When RhCl* on CO-precovered Rh(111), 6.0 CO nm⁻² (cell cross-section 1.01 nm^2) is calculated with rev-vdW-DF2, the shortest adsorbate-surface Rh-Rh bond length is 2.53 Å, the nearest surface Rh distance from adsorbate Cl is 2.40 Å and the Rh-Cl bond length of the adsorbed species is 2.29 Å.

We ran rev-vdW-DF2 on Rh(PF3)4/RhAl(110) with mixed Al/Rh termination and found that its shortest adsorbate-surface Rh-Rh bond length is 2.82 Å, its nearest surface Al distance from adsorbate Rh is 3.06 Å, its nearest surface Rh distance from adsorbate P is 2.44 Å, its nearest surface Al distance from adsorbate F is 2.19 Å, its longest Rh–P bond in the adsorbed species is 2.32 Å and its longest F–P bond in the adsorbed species is 1.68 Å.